compound; symmetry; system; method; remark; result
rutile TiO₂; P4₂/mnm; Ni at the Ti position, spin state with total moment 0 μB for defect charge 0 and 1 μB for defect charge -1; DD-r2SCAN; "the same atoms are lower as another defect; the spin is unsure; a lower electronic state was found; depends on the cell's size; such values missed their lab check"; vertical photoluminescence energy for electron capture at charge 0 1.89 eV
Si-O scission of Si(C(CH₃)₃)(OH)₂-OSiH₃ by HF₂⁻, aqueous phase, low-k or silane-monolayer cluster model; -; with 3 extra explicit water molecules and 1 M etchant, via an associative route; PBE0-D3(BJ)/SMD//B3LYP-D4; this method missed its lab check; "Gibbs free energy of association of the separated reactants into the reactant complex at 25 °C 12.0 kJ/mol; relative Gibbs energy of TS1 (Si-F formation, 25 °C, separated reactants taken as zero) 77.8 kJ/mol; ΔG(INT) vs. separated reactants (adduct, 25 °C) 63.6 kJ/mol; G(TS2) − G(separated reactants) for Si–O bond breaking with H transfer at 25 °C 67.6 kJ/mol; ΔGPC relative to isolated reactants (T = 25 °C) 6.1 kJ/mol"
(1̄11) surface of β-ZrF₄; -; top Zr atom (originally bonded to 6 F) carrying 3 NMe2 (the surface has 3 F fewer), lateral cell area of 1.80 nm²; r2SCAN+rVV10; a state may be metastable; "net Bader charge on the Zr atom 2.51 e; total ligand charge by Bader partitioning -1.45 e; outward relaxation of the Zr atom 1.10 Å; shortest Zr-surface bond distance, d_min 2.14 Å; residual coordination number of the Zr atom to the surface 3"
t-Hf₀.₅Zr₀.₅O₂ (101) slab in vacuum (P42/nmc, 6 cation layers); -; indices on the 3.6×3.6×5.2 Å cell, Hf/Zr in alternate planes, no passivation, 2 Lu_Hf and 1 V_O per 45 Å² supercell, dopants directly beneath the surface cation layer; one-shot HSE06 on r2SCAN+rVV10 orbitals and geometries; "not checked against measurements; the k-mesh can miss a band edge; 4f levels left out"; "ionization energy (IE) on the side nearer the dopant atoms 6.85 eV; ionization energy I of the face farther from the dopants 7.89 eV; electron affinity of the surface near the dopants 1.49 eV; EA (far face) 2.53 eV; computed band gap (counting any surface states) 5.4 eV"
α-cristobalite SiO₂(101) with a single-silanol density of 4.9 nm⁻²; -; "band of the Si-O stretch of O bonded to Mg and Si (the higher in wavenumber of 2 such; one mode per cell) at the reacting site before the step Mg-O-H* + HfCl4 → Mg-O-HfCl3* + HCl (earlier: MgCp2 binds at O-H and loses Cp as CpH, then H2O replaces the grafted group's Cp with OH, releasing CpH), lateral cell size 1.6 nm²"; PBEsol; "such values missed their lab check in r2SCAN+rVV10; other bonds also changed, which the equation doesn't show"; harmonic normal-mode frequency 1086 cm⁻¹
4H-SiC; -; P at the Si position neighboring Sc at the Si position, 4H polytype, charge +1, spin 1/2, on the quasi-cubic site of Si and the quasi-cubic site of Si, about C1 symmetry, nucleus: Sc with 5 C at 2.09 to 2.93 Å, part of the defect, 2.15 Å from the atom with the most spin; HSE06; "transition-metal guests' couplings missed their lab check; rough, as it's sensitive to the k-mesh"; "⁴⁵Sc hyperfine tensor eigenvalue closest to zero 0.79 MHz; principal ⁴⁵Sc hyperfine coupling constant (second largest in magnitude) -7.69 MHz; ⁴⁵Sc A-tensor principal component of largest magnitude 92.5 MHz; ⁴⁵Sc contact hyperfine coupling due to core spin polarization -16.3 MHz"
W on Ru(0001)-supported pseudomorphic bilayer Rh (one adatom); -; -; RPBE; "the same calculation in r2SCAN+rVV10 missed its lab check on metal adatoms; the added element's arrangement is assumed"; adsorption energy referenced to the isolated gas-phase atom (negative if bound) -6.323 eV
amorphous GaZnO_x (Ga/Zn = 2/1); -; Ga atom (bonded to 5 O at 1.84 to 2.05 Å), non-defective cell, melt-quench realization 5; r2SCAN; "such values missed their lab check; a learned potential made the glass"; "⁷¹Ga quadrupole coupling C_Q (eQV_zz/h) -20.7 MHz; EFG asymmetry parameter η 0.55"
substitutional fluorine impurity (F_O) in amorphous In-Ga-Zn-O of composition In:Ga:Zn = 4:2:3; -; host O site with Ga/Zn/Zn/In neighbours originally at 1.82/1.97/2.02/2.26 Å; HISS; "a learned potential made the glass; not checked against measurements; one site in one model"; Fermi level, counted upwards from the conduction band minimum, at which the ion takes two electrons and parts into a neutral O vacancy and a distant ion (charge +1) 0.33 eV
(2×1)-reconstructed Si₀.₅Ge₀.₅(100) surface with every dimer atom capped by a single H; -; recoil ejection of H from the surface, velocity given to the outermost H atom at 25° from the outward normal, random unshadowed azimuth, 1 H-Ge bond to the surface, 1.22 nm² cell, T = 0 K; r2SCAN; -; "pre-kick H-Ge surface-attachment bond length 1.54 Å; atoms-in-molecules (AIM) charge on the kicked H before the impulse -0.28 e"
zinc-blende InP; F-43m; Ce on In's site; DD-RSH-CAM; not checked against measurements; only stable charge state q 0.00 e
hydroxylated monoclinic HfO2(-111), with 2.3 terminal OH, 2.3 bridging OH and 2.3 H2O per nm²; -; "Cl atom (bonded to Hf; accepting 2 H bonds from O) of intact adsorbed HfCl4, coverage 0.76 per nm²"; r2SCAN on r2SCAN+rVV10 geometries; a bond of the surface opens; "Bader atomic charge q(Cl) in the electronic ground state -0.67 e; final-state partial charge on Cl from Bader analysis, including the charge of the core hole 0.04 e; increase in the adsorbate's Bader electron population with the core hole (an overestimate of the charge transfer) 0.17"